CO2 adsorbed on α-cristobalite SiO2(101) with 4.9 Si-CH3 per nm², coverage 0.61 per nm², reacted: C2H3O2 (with CH3 from the surface, on Si)
functional: HSE06-D3//r²SCAN+rVV10
remark: not checked against measurements; other products may be lower
reactive adsorption energy from the gas (negative if exothermic): -0.88 eV

HCl adsorbed on Ir(111)-(2×2)-O with 0.25 ML O in fcc hollows, coverage 0.98 per nm², reacted: split into Cl (on Ir) and H (on Ir), 1 Cl-H bond opened
functional: rev-vdW-DF2
remark: not checked against measurements; other products may be lower
reactive adsorption energy from the gas (negative if exothermic): -1.19 eV

SF4 adsorbed on Si(100)-(2×1), with one OH and one H on each dimer, and every OH on the same side of the row, coverage 0.85 per nm², reacted: split into SF2 (unbound) and 2 × F (on Si), 2 S-F bonds opened
functional: rev-vdW-DF2//r²SCAN+rVV10
remark: not checked against measurements; other products may be lower
reactive adsorption energy from the gas (negative if exothermic): -2.18 eV

SiH2Cl2 on fluorinated rutile SnO2(110) (4.7 terminal F and 4.7 bridging F per nm²), coverage 0.78 per nm², reacted: split into SiF2Cl2 (with F2 from the surface, unbound) and H2 (unbound), 2 Si-H bonds opened and 1 H-H bond formed
functional: r²SCAN+rVV10
remark: not checked against measurements; electrons probably enter the slab's conduction band, so it's sensitive to the cell and method; depends on the slab's thickness; other products may be lower
reactive adsorption energy from the gas (negative if exothermic): -1.73 eV

atomic N adsorbed on hydroxylated anatase TiO2(001), with 4.7 terminal OH per nm², coverage 0.78 per nm², reacted: NH (with H from the surface, on O and Ti)
functional: HSE06-D3//r²SCAN+rVV10
remark: not checked against measurements; the real surface's reconstruction is left out; other products may be lower
reactive adsorption energy from the gas (negative if exothermic): -2.01 eV

Ge(OEt)4 adsorbed on bare Cu(111), coverage 0.67 per nm², reacted: split into GeC6H15O3 (on Cu) and C2H5O (on Cu), 1 Ge-O bond opened
functional: rev-vdW-DF2
remark: the same calculation in r2SCAN+rVV10 missed its lab check; other products may be lower
reactive adsorption energy from the gas (negative if exothermic): -1.91 eV

ClF3-adsorbed hydroxylated m-HfO2 (-111) surface, 2.3 bridging and 2.3 terminal OH groups/nm², coverage 0.76 per nm², reacted: split into F2Cl (on Hf) and F (on Hf), 1 Cl-F bond opened
functional: ωB97M-V//r²SCAN+rVV10
remark: not checked against measurements; other products may be lower
reactive adsorption energy from the gas (negative if exothermic): -3.51 eV

HCl adsorbed on amorphous Si3N4 with 4.3 NH2 and 4.3 NH per nm², coverage 0.86 per nm², reacted: split into Cl (unbound) and H (on N), 1 Cl-H bond opened
functional: ωB97M-V//r²SCAN+rVV10
remark: not checked against measurements; one small patch, and a learned potential made the glass; the surface is metastable, as it has a lower form; other products may be lower
reactive adsorption energy from the gas (negative if exothermic): -1.34 eV

W(NtBu)2(NMe2)2 adsorbed on bare cubic TaN(100), distorted, coverage 0.65 per nm², reacted: split into WC10H24N3 (on N and Ta) and C2H6N (on Ta), 1 W-N bond opened
functional: rev-vdW-DF2
remark: the same calculation in r2SCAN+rVV10 missed its lab check; the thin slab distorts; the surface is metastable, as it has a lower form; other products may be lower
reactive adsorption energy from the gas (negative if exothermic): -4.41 eV

MeSH adsorbed on bare β-Mo2N(001), coverage 0.69 per nm², reacted: split into CH3S (on Mo) and H (on Mo), 1 S-H bond opened
functional: vdW-DF2
remark: the same calculation in r2SCAN+rVV10 missed its lab check; the surface is metastable, as it has a lower form; other products may be lower
reactive adsorption energy from the gas (negative if exothermic): -1.88 eV

tBuCOOH adsorbed on Si0.5Ge0.5(100)-(2×1), with one H on each dimer atom, coverage 0.82 per nm², reacted: C5H11O2 (with H from the surface, on Si)
functional: ωB97M-V//r²SCAN+rVV10
remark: not checked against measurements; one random arrangement of the alloy; other products may be lower
reactive adsorption energy from the gas (negative if exothermic): -1.34 eV

atomic N adsorbed on a free monolayer of WS2, coverage 0.72 per nm², reacted: NS (with S from the surface, on W)
functional: HSE06-D3//r²SCAN+rVV10
remark: not checked against measurements; other products may be lower
reactive adsorption energy from the gas (negative if exothermic): -2.52 eV

HfCl4 on the 2×1 Ge(100) surface, each dimer half OH- and half H-terminated, with the OH ends all on one side of the row, coverage 0.78 per nm², reacted: split into HfOHCl3 (with OH from the surface, on O) and Cl (on Ge), 1 Hf-Cl bond opened
functional: RPBE-D3//r²SCAN+rVV10
remark: not checked against measurements; other products may be lower
reactive adsorption energy from the gas (negative if exothermic): -1.49 eV

GeH4 adsorbed on bare TiN(111), ending in Ti, coverage 1.08 per nm², reacted: split into GeH (on Ti) and 3 × H (on Ti), 3 Ge-H bonds opened
functional: RPBE
remark: the same calculation in r2SCAN+rVV10 missed its lab check; may include a change of the slab's magnetic state; the slab's magnetism is unchecked
reactive adsorption energy from the gas (negative if exothermic): -5.17 eV

SiHMe3 adsorbed on fluorinated β-Ga2O3(010), with 2.9 terminal F and 8.7 bridging F per nm², coverage 0.73 per nm², reacted: split into SiC3H9 (on F) and H (on Ga), 1 Si-H bond opened
functional: rev-vdW-DF2//r²SCAN+rVV10
remark: not checked against measurements; the surface is metastable, as it has a lower form; other products may be lower
reactive adsorption energy from the gas (negative if exothermic): -1.81 eV

ZrCp(NMe2)3 adsorbed on amorphous Al2O3 with 7.2 OH per nm², coverage 0.45 per nm², reacted: ZrC11H24N3 (with H from the surface, on O)
functional: ωB97M-V//r²SCAN+rVV10
remark: not checked against measurements; one small patch, and a learned potential made the glass; the surface is metastable, as it has a lower form; other products may be lower
reactive adsorption energy from the gas (negative if exothermic): -2.56 eV

SiH2Cl2 adsorbed on bare InP(110), coverage 0.68 per nm², reacted: split into SiH2Cl (on P) and Cl (on In), 1 Si-Cl bond opened
functional: rev-vdW-DF2//r²SCAN+rVV10
remark: the same calculation in r2SCAN+rVV10 missed its lab check; other products may be lower
reactive adsorption energy from the gas (negative if exothermic): -1.17 eV

HfCl4 on the bare RuAl(110) surface, coverage 1.00 per nm², reacted: split into HfCl3 (on Al and Ru) and Cl (on Al and Ru), 1 Hf-Cl bond opened
functional: rev-vdW-DF2
remark: the same calculation in r2SCAN+rVV10 missed its lab check; other products may be lower
reactive adsorption energy from the gas (negative if exothermic): -2.37 eV

Si2Cl6 on W(110) with one threefold-hollow O per two surface W atoms in a (2×1) arrangement, coverage 0.88 per nm², reacted: split into Si2Cl4 (on O and W) and 2 × Cl (on W), 2 Si-Cl bonds opened
functional: rev-vdW-DF2
remark: not checked against measurements; other products may be lower
reactive adsorption energy from the gas (negative if exothermic): -2.41 eV

CH3 adsorbed on Ru(0001) precovered with 1 ML H in fcc hollows, coverage 0.99 per nm², reacted: CH4 (with H from the surface, unbound)
functional: vdW-DF2
remark: not checked against measurements; other products may be lower
reactive adsorption energy from the gas (negative if exothermic): -2.16 eV

SiMe2Cl2 adsorbed on bare NiAl(110), coverage 1.08 per nm², reacted: split into SiC2H6Cl (on Al and Ni) and Cl (on Al and Ni), 1 Si-Cl bond opened
functional: rev-vdW-DF2
remark: the same calculation in r2SCAN+rVV10 missed its lab check; other products may be lower
reactive adsorption energy from the gas (negative if exothermic): -1.09 eV

SiMe3(NMe2) adsorbed on bare Mo(110), coverage 0.89 per nm², reacted: split into SiC4H12N (on Mo) and CH3 (on Mo), 1 Si-C bond opened
functional: rev-vdW-DF2
remark: the same calculation in r2SCAN+rVV10 missed its lab check; other products may be lower
reactive adsorption energy from the gas (negative if exothermic): -2.08 eV

Zr(NMe2)4 adsorbed on bare monoclinic ZrO2(-111), coverage 0.75 per nm², reacted: split into ZrC6H18N3 (on O and Zr) and C2H6N (on Zr), 1 Zr-N bond opened
functional: rev-vdW-DF2//r²SCAN+rVV10
remark: not checked against measurements; other products may be lower
reactive adsorption energy from the gas (negative if exothermic): -3.32 eV

SiH2Cl2 adsorbed on fluorinated bixbyite In2O3(111), with 3.4 bridging F per nm², coverage 0.56 per nm², reacted: split into SiH2Cl (on O) and Cl (on In), 1 Si-Cl bond opened
functional: rev-vdW-DF2//r²SCAN+rVV10
remark: not checked against measurements; other products may be lower
reactive adsorption energy from the gas (negative if exothermic): -1.50 eV

SiH2Cl2(ads) on surface-fluorinated wurtzite-structure ZnO(10-10) with 11.9 F per 100 Å², coverage 0.75 per nm², reacted: split into SiH2FCl (with F from the surface, unbound) and Cl (on Zn), 1 Si-Cl bond opened
functional: r²SCAN+rVV10
remark: not checked against measurements; the surface is metastable, as it has a lower form; other products may be lower
reactive adsorption energy from the gas (negative if exothermic): -1.51 eV

SiHCl3 adsorbed on bare bixbyite Y2O3(111), coverage 0.52 per nm², reacted: split into SiHCl2 (on O) and Cl (on Y), 1 Si-Cl bond opened
functional: RPBE-D3//r²SCAN+rVV10
remark: not checked against measurements; other products may be lower
reactive adsorption energy from the gas (negative if exothermic): -3.39 eV

F2 adsorbed on a free monolayer of h-BN, coverage 0.74 per nm², reacted: split into F (on N) and F (on B), 1 F-F bond opened
functional: ωB97M-V//r²SCAN+rVV10
remark: not checked against measurements; other products may be lower
reactive adsorption energy from the gas (negative if exothermic): -1.63 eV

GaN(0001) with OH on three of every four top Ga atoms and H2O on the fourth, with adsorbed SiCl4, coverage 0.95 per nm², reacted: split into SiOCl3 (with O from the surface, unbound) and Cl (on Ga), 1 Si-Cl bond opened
functional: rev-vdW-DF2//r²SCAN+rVV10
remark: not checked against measurements; the slab has an unscreened polarization field; the surface is metastable, as it has a lower form; other products may be lower
reactive adsorption energy from the gas (negative if exothermic): -1.55 eV

atomic H adsorbed on GaAs(110), with one OH on each top Ga and one H on each top As, coverage 0.74 per nm², reacted: OH2 (with OH from the surface, unbound)
functional: r²SCAN+rVV10
remark: not checked against measurements; the surface is metastable, as it has a lower form; other products may be lower
reactive adsorption energy from the gas (negative if exothermic): -1.53 eV

AlMe3 adsorbed on bare monoclinic WO3(001), coverage 0.92 per nm², reacted: split into AlC2H6 (on O) and CH3 (on O), 1 Al-C bond opened
functional: RPBE-D3//r²SCAN+rVV10
remark: not checked against measurements; electrons probably enter the slab's conduction band, so it's sensitive to the cell and method; counts from the monomer, though the vapour can be largely dimers; other products may be lower
reactive adsorption energy from the gas (negative if exothermic): -1.84 eV